formula & symmetry & system & theory & remark & result \\
\hline
(1 0 0)-oriented Ba1 Ir1 Rh1 Si2 surface & I$\bar{4}$m2 & film thickness 8.2 Å & BEEF-vdW & - & density of states within about 0.2 eV of the Fermi level 0.479 states/eV per atom \\
(11$\bar{2}$0)-oriented Al3 Co1 Ni2 Ru2 surface & R3m & film thickness 4.1 Å & BLYP & - & density of states within about 0.2 eV of the Fermi level 0.946 states/eV per atom; spin polarisation near the Fermi level -23.75 %; largest spin moment on one atom 1.736 μB \\
(1 0 0)-oriented Ag1 Au4 Pd4 surface & I4/mmm & film thickness 16.9 Å & HSE06 hybrid DFT & - & density of states within about 0.2 eV of the Fermi level 0.347 states/eV per atom \\
(0 1 0)-oriented B3 C2 Gd2 surface & Cmmm & film thickness 6.8 Å & r2SCAN meta-GGA & - & density of states within about 0.2 eV of the Fermi level 0.310 states/eV per atom; spin polarisation near the Fermi level -8.51 %; largest spin moment on one atom 6.834 μB \\
(1 0 0)-oriented Hf2 In3 Ti4 surface & C2/m & film thickness 20.7 Å & vdW-DF-cx & - & density of states within about 0.2 eV of the Fermi level 0.981 states/eV per atom \\
(1 1 0)-oriented Ni1 Ti2 W1 surface & P4/mmm & film thickness 4.4 Å & r2SCAN meta-GGA & doubtful & density of states within about 0.2 eV of the Fermi level 1.173 states/eV per atom \\
ScZrTe & P4/nmm & (001) surface, 7.9 Å film & r2SCAN meta-GGA & - & density of states within about 0.2 eV of the Fermi level 1.467 states/eV per atom \\
(1 0 0)-oriented Pd3 Pt4 surface & Immm & film thickness 4.1 Å & BEEF-vdW & - & density of states within about 0.2 eV of the Fermi level 2.605 states/eV per atom \\
(11$\bar{2}$0)-oriented Mg1 N1 Zr2 surface & R3m & film thickness 9.8 Å & HSE06 hybrid DFT & - & density of states within about 0.2 eV of the Fermi level 0.567 states/eV per atom \\
Cu1 Pt1 Zn3 & C2/c & - & AM05 & - & density of states within about 0.2 eV of the Fermi level 0.301 states/eV per atom \\
(1 1 0)-oriented Bi2 Ga1 surface & I4/mmm & film thickness 13.2 Å & HSE12s & - & density of states within about 0.2 eV of the Fermi level 0.356 states/eV per atom \\
Ca5Ag4Zn & P4/mmm & (101) surface, 7.2 Å film & HSEsol & - & density of states within about 0.2 eV of the Fermi level 0.469 states/eV per atom \\
(1 1 0)-oriented L21 TiNi$_{2}$Sn surface & - & film thickness 4.3 Å & HSE12s+SOC & - & density of states within about 0.2 eV of the Fermi level 0.667 states/eV per atom \\
(0 0 1)-oriented Ba2 Rh1 surface & P4$_{2}$/mnm & film thickness 11.4 Å & r²SCAN+SOC & - & density of states within about 0.2 eV of the Fermi level 0.952 states/eV per atom \\
(0 0 1)-oriented In1 Ti3 surface & Pmmn & film thickness 10.5 Å & r2SCAN meta-GGA & - & density of states within about 0.2 eV of the Fermi level 1.021 states/eV per atom \\
(11$\bar{2}$0)-oriented Ag1 Cu1 Zn2 surface & R$\bar{3}$m & film thickness 6.9 Å & SOGGA & doubtful & density of states within about 0.2 eV of the Fermi level 0.405 states/eV per atom \\